When the reactant complex of the gas-phase reaction MoCp2 + cyclo[NHSiH2NHSiH2] → MoH(cyclo[NSiH2NHSiH2])Cp2 (triplet; second reactant: a molecular model of a silazane ring of two Si; surface modeled: silicon nitride) is calculated with ωB97M-V//ωB97X-D3(BJ) (remark: not checked against measurements; a structure keeps a stray imaginary mode), the enthalpy relative to the separated reactants at 298 K is -20.4 kJ mol⁻¹.

We ran r²SCAN-D4//ωB97X-D3(BJ) on the reactant complex of the gas-phase protolysis PtF6 + N2H4 → Pt(NH2NH)F5 + HF (triplet) (remark: not checked against measurements; strong spin-orbit coupling is left out) and found that its enthalpy relative to the separated reactants at 298 K is -280.5 kJ mol⁻¹.

When the reactant complex of the gas-phase reaction Ru(acac)2(CO) + SiH3NHSiH3 → RuH(N(SiH3)2)(acac)2(CO) (singlet; second reactant: a molecular model of an imide bridge; surface modeled: silicon nitride; acac: acetylacetonate) is calculated with PW6B95-D3(BJ)//ωB97X-D3(BJ) (remark: not checked against measurements), the enthalpy relative to the separated reactants at 298 K is -93.0 kJ mol⁻¹.

When the reactant complex of the gas-phase protolysis Cu(iPr-amd) + (CH3)3CNH2 → Cu((CH3)3CNH) + HiPr-amd (singlet; HiPr-amd: N,N'-diisopropylacetamidine, iPr-amd: N,N'-diisopropylacetamidinate) is calculated with ωB97M-V//ωB97X-D3(BJ) (remark: not checked against measurements), the enthalpy relative to the separated reactants at 298 K is -140.9 kJ mol⁻¹.

We ran PBE0-D3(BJ)//ωB97X-D3(BJ) on the gas-phase complex formed between SnCl4 and (CH3)3CNH2 before protolysis releases HCl and leaves Sn((CH3)3CNH)Cl3 (multiplicity = 1) (remark: not checked against measurements) and found that its enthalpy relative to the separated reactants at 298 K is -68.2 kJ mol⁻¹.

We ran PW6B95-D3(BJ)//ωB97X-D3(BJ) on the reactant complex of the gas-phase abstraction Al(C2H5)3 + NH2 → Al(CH3CH)(C2H5)2 + NH3 (doublet) (remark: not checked against measurements) and found that its enthalpy relative to the separated reactants at 298 K is -172.1 kJ mol⁻¹.

When the encounter complex in the gas-phase protolytic reaction of WOCl4 with PH3 yielding WO(PH2)Cl3 and HCl (multiplicity = 1) is calculated with PBE0-D3(BJ)//ωB97X-D3(BJ) (remark: not checked against measurements), the enthalpy relative to the separated reactants at 298 K is -46.8 kJ mol⁻¹.

When the product-side complex of the gas-phase protolysis Mo(N(CH3)2)4 + HI = Mo(N(CH3)2)3I + HN(CH3)2 (multiplicity = 1) is calculated with ωB97M-V//ωB97X-D3(BJ) (remark: not checked against measurements), the enthalpy relative to the separated reactants at 298 K is -123.1 kJ mol⁻¹.

We ran PBE0-D3(BJ)//ωB97X-D3(BJ) on the product adduct in the gas-phase ligand-exchange reaction of GeH4 with AlI3 to give GeH3I and AlHI2 (multiplicity = 1) (remark: not checked against measurements) and found that its enthalpy relative to the separated reactants at 298 K is 17.3 kJ mol⁻¹.

We ran ωB97M-V//ωB97X-D3(BJ) on an intermediate of the gas-phase ligand exchange Sc(Me-amd)Cp2 + SiH2Cl2 → ScCp2Cl + SiH2ClN(C(CH3)(NCH3))(CH3) (singlet, with both the old and the new bonds; Me-amd: N,N'-dimethylacetamidinate) (remark: not checked against measurements) and found that its enthalpy relative to the separated reactants at 298 K is -7.4 kJ mol⁻¹.

When the reactant complex of the gas-phase protolysis ZrF4 + (CH3)3CNH2 → Zr((CH3)3CNH)F3 + HF (singlet) is calculated with PBE0-D3(BJ)//ωB97X-D3(BJ) (remark: not checked against measurements), the enthalpy relative to the separated reactants at 298 K is -101.4 kJ mol⁻¹.

We ran r²SCAN-D4//ωB97X-D3(BJ) on the product complex of the gas-phase ligand exchange Ir(acac)(cod) + SiH3N(CH3)2 → Ir(N(CH3)2)(cod) + SiH3OC(CH3)(CHC(CH3)(O)) (singlet; acac: acetylacetonate, cod: 1,5-cyclooctadiene) (remark: not checked against measurements) and found that its enthalpy relative to the separated reactants at 298 K is -43.9 kJ mol⁻¹.

We ran ωB97M-V//ωB97X-D3(BJ) on an intermediate of the gas-phase oxidative addition IrCp + CH4 → IrH(CH3)Cp (2S + 1 = 3, old and new bonds coexisting) (remark: not checked against measurements; strong spin-orbit coupling is left out) and found that its enthalpy relative to the separated reactants at 298 K is -78.0 kJ mol⁻¹.

When the product complex of the gas-phase protolysis Rh(CH3O)2F4 + CH3OH → Rh(CH3O)3F3 + HF (quartet) is calculated with PBE0-D3(BJ)//ωB97X-D3(BJ) (remark: not checked against measurements), the enthalpy relative to the separated reactants at 298 K is -97.4 kJ mol⁻¹.

When the reactant complex of the gas-phase protolysis Al(CH3CH(CH3)O)(CH3)2 + HBr → Al(CH3)2Br + CH3CH(CH3)OH (multiplicity = 1) is calculated with PW6B95-D3(BJ)//ωB97X-D3(BJ) (remark: not checked against measurements), the enthalpy relative to the separated reactants at 298 K is -28.9 kJ mol⁻¹.

We ran PBE0-D3(BJ)//ωB97X-D3(BJ) on the gas-phase Rh(acac)(CO)···HBr adduct preceding oxidative addition to RhH(acac)Br(CO) (singlet; acac: acetylacetonate) (remark: not checked against measurements) and found that its enthalpy relative to the separated reactants at 298 K is -84.2 kJ mol⁻¹.

We ran PW6B95-D3(BJ)//ωB97X-D3(BJ) on a reaction intermediate of CuI + AlH(CH3)2 → CuH + Al(CH3)2I (ligand exchange, gas phase) (spin multiplicity 1, containing both the breaking and the forming bonds) (remark: not checked against measurements) and found that its enthalpy relative to the separated reactants at 298 K is -163.8 kJ mol⁻¹.

We ran r²SCAN-D4//ωB97X-D3(BJ) on the reactant complex of the gas-phase abstraction Ti(CH3CH(CH3)O)4 + H → Ti(CH3CH(CH2)O)(CH3CH(CH3)O)3 + H2 (in the doublet electronic state) (remark: not checked against measurements) and found that its enthalpy relative to the separated reactants at 298 K is -3.7 kJ mol⁻¹.

We ran ωB97M-V//ωB97X-D3(BJ) on the encounter complex in the gas-phase protolytic reaction of BBr2NH2 with NH3 yielding BBr(NH2)2 and HBr (multiplicity = 1) (remark: not checked against measurements) and found that its enthalpy relative to the separated reactants at 298 K is -44.4 kJ mol⁻¹.

When the reactant adduct of the vapor-phase abstraction step GeCl2 + SiCl3 → GeCl + SiCl4 (in the doublet electronic state) is calculated with r²SCAN-D4//ωB97X-D3(BJ) (remark: not checked against measurements), the enthalpy relative to the separated reactants at 298 K is -110.3 kJ mol⁻¹.

We ran PBE0-D3(BJ)//ωB97X-D3(BJ) on the reactant complex of the gas-phase abstraction Pt(acac)2 + CH3 → Pt(CH3C(O)CHC(CH2)O)(acac) + CH4 (doublet; acac: acetylacetonate) (remark: not checked against measurements) and found that its enthalpy relative to the separated reactants at 298 K is -5.6 kJ mol⁻¹.

When the reactant complex (RC) of the silylation SnCl2(g) + SiH2Cl2(g) → Sn(SiHCl2)Cl(g) + HCl(g) (multiplicity = 1) is calculated with ωB97M-V//ωB97X-D3(BJ) (remark: not checked against measurements), the enthalpy relative to the separated reactants at 298 K is -28.5 kJ mol⁻¹.

When an intermediate of the gas-phase ligand exchange MnCp2 + Al(CH3)3 → Mn(CH3)Cp + Al(CH3)2Cp (sextet, with both the old and the new bonds) is calculated with PW6B95-D3(BJ)//ωB97X-D3(BJ) (remark: not checked against measurements; a ground state's spin is unsure), the enthalpy relative to the separated reactants at 298 K is -46.1 kJ mol⁻¹.

We ran PW6B95-D3(BJ)//ωB97X-D3(BJ) on an intermediate of the gas-phase protolysis Ti(CH3)2Cp2 + HI → Ti(CH3)2CpI + CpH (singlet PES, new H–C bond alongside the initial Ti–C bond, without any other reacting bonds) (remark: not checked against measurements) and found that its enthalpy relative to the separated reactants at 298 K is 96.9 kJ mol⁻¹.